DFT results

monoclinic W3MoSi8 (space group C2/m, monoclinic), +1.5% axial strain in the [010] direction by MACE-MPA-0 (machine-learned potential) -> atomic volume 13.6 Å³ per atom